Simulation summary

Task: estimate the DFT (r2SCAN) result for the (001) surface of ZrPtAu2 intermetallic (Pmmn) (remark: on (001), nearest to Au).
Answer: kinetic barrier to dissociative adsorption of H2 gas with the r2SCAN meta-GGA 0.24 eV, DFT-r2SCAN reaction barrier for H2 dissociation from the adsorbed molecular precursor 0.48 eV, ETS for H2 dissociation in r2SCAN 0.24 eV and final-state energy for H2 dissociation onto adjacent sites (r2SCAN) -0.11 eV

Task: estimate the DFT (PBEsol) result for Lu2CuAl intermetallic (P4/mmm).
Answer: density ρ 9.20 g/cc, energy relative to the most stable decomposition products 25 meV/atom and Fermi-level density of states 0.64 per eV per atom

Task: estimate the DFT (LDA) result for the (010) surface of Y2PdN (Cmcm).
Answer: surface energy σ 1.5 J/m^2

Task: estimate the DFT (r2SCAN) result for KTi3Mo10S26 (potassium titanium molybdenum sulfide) (P-6) (remark: the magnetic order is undecided).
Answer: largest site-resolved magnetic moment 0.33 μ_B, μ_0M_s 0.04 T, absolute DOS spin polarization at EF 25 % and energy advantage of parallel spin alignment over the best alternative arrangement -1 meV per magnetic atom

Task: estimate the DFT (r2SCAN) result for TlY2BiO7 (C2).
Answer: E_form -2.2 eV per atom

Q: What does DFT (r2SCAN) give for MnFeSi2 (manganese iron silicide) (P21)?
A: The net spin moment is 0.8 Bohr magnetons per atom.

Q: What does hybrid DFT (HSE06) give for NaOH·H2O (Pbca)?
A: The theoretical minimum direct band gap is 6.28 eV.

Task: estimate the r2SCAN+rVV10 result for Mg2ZrTiN4 (magnesium zirconium titanium nitride) (P2/m).
Answer: net spin moment 0.0 Bohr magnetons per atom

Task: estimate the r2SCAN+rVV10 result for ordered AlSb0.25As0.75 (I-42m).
Answer: net spin moment 0.0 Bohr magnetons per atom

Q: What does DFT (r2SCAN) give for the (112) surface of ScZr2Al intermetallic (I4/mmm)?
A: The vacuum work function is 4.0 eV.

Q: What does DFT (r2SCAN) give for Zr2Al3C4 (zirconium aluminum carbide) (P63/mmc)?
A: The average volume per atom is 12 Å³/atom.

Task: estimate the DFT (r2SCAN) result for Ag7PSe6 argyrodite.
Answer: shear modulus of elasticity 13 GPa and E-modulus 36 GPa